1. AlInP2 (100) (P-4m2) [zincblende (110)] grown on CrN (100) (Fm-3m): r2SCAN+rVV10 with HSE06 band edges valence band step from the substrate to the film 0.101 eV, conduction band step from the substrate to the film 0.669 eV